Calculations on the point defect B_C in 3C-silicon carbide (space group F-43m) (3C polytype, charge 0, spin 1/2, about C1 symmetry, nucleus: C with 4 Si at 1.89 to 1.91 Å, 3.04 Å from the atom with the most spin) with HSE06 yield a carbon-13 contact hyperfine coupling of 14.0 MHz, a ¹³C anisotropic hyperfine parameter b (A∥ = a + 2b) of 6.89 MHz, a net spin within the atom's Voronoi cell of 0.064 electrons, a spin-up minus spin-down s occupation in the atom's PAW sphere of 0.003 electrons and a local p-channel spin population (PAW-sphere projection) of 0.037 electrons.